## CrNi14Si in P4/mmm, No. 123
r²SCAN results
states at the Fermi level per eV per atom of its element (Cr 3d): 0.96
states at the Fermi level per eV per atom of its element (Ni 3d): 1.09
states at the Fermi level per eV per atom of its element (Si 3p): 0.30

## La2PdIn3 in Pmm2, No. 25
r²SCAN results
states at the Fermi level per eV per atom of its element (La 5d): 0.82
states at the Fermi level per eV per atom of its element (La 4f): 0.086
states at the Fermi level per eV per atom of its element (Pd 4d): 0.18
states at the Fermi level per eV per atom of its element (In 5s): 0.018
states at the Fermi level per eV per atom of its element (In 5p): 0.39

## Y3P2S in Immm, No. 71
r²SCAN results
states at the Fermi level per eV per atom of its element (Y 4d): 0.38
states at the Fermi level per eV per atom of its element (P 3p): 0.074
states at the Fermi level per eV per atom of its element (S 3p): 0.052

## FeRh4PdGa2 in P4/mmm
r²SCAN results
states at the Fermi level per eV per atom of its element (Fe 3d): 0.17
states at the Fermi level per eV per atom of its element (Rh 4d): 0.49
states at the Fermi level per eV per atom of its element (Pd 4d): 0.66
states at the Fermi level per eV per atom of its element (Ga 4s): 0.018
states at the Fermi level per eV per atom of its element (Ga 4p): 0.11